First-principles data

When Tl at the In position (TlIn) in rhombohedral BInIr3 in R-3m, rhombohedral (1/7 substitution) is calculated with DFT-PBEsol, the density of states within about 0.4 eV of the Fermi level is 0.398 states/eV per atom.

We ran r2SCAN+SOC on V substituting for Nb in TaNb2C2 in R-3m (1 in 14) and found that its density of states within about 0.4 eV of the Fermi level is 0.392 states/eV per atom.

When Pt at the Mo position (PtMo) in MAX-phase CGaMo2 (1/16 substitution) is calculated with DFT-HSE06, the density of states within about 0.4 eV of the Fermi level is 0.392 states/eV per atom.

We ran rMS-RPBEl on a sheet of NbWS3Se and found that its density of states within about 0.4 eV of the Fermi level is 0.412 states/eV per atom.

When orthorhombic Ga2MgZn6 in Immm, orthorhombic is calculated with DFT-PBEsol, the density of states within about 0.4 eV of the Fermi level is 0.333 states/eV per atom.

When a neutral Y vacancy (VY) in trigonal AgAl3Ge2Y3 in P31m, trigonal (supercell size: 27 atoms) is calculated with optPBE-vdW, the density of states within about 0.4 eV of the Fermi level is 0.428 states/eV per atom.

When monoclinic molybdenum diarsenide in C2/m, monoclinic is calculated with DFT-PBEsol, the density of states within about 0.4 eV of the Fermi level is 0.386 states/eV per atom.

We ran optPBE-vdW on a neutral Nb-on-Zr antisite (NbZr) (next to 3 C and 3 N) in rhombohedral CN4NbZr4 in R-3m, rhombohedral (supercell size: 30 atoms) and found that its density of states within about 0.4 eV of the Fermi level is 0.340 states/eV per atom.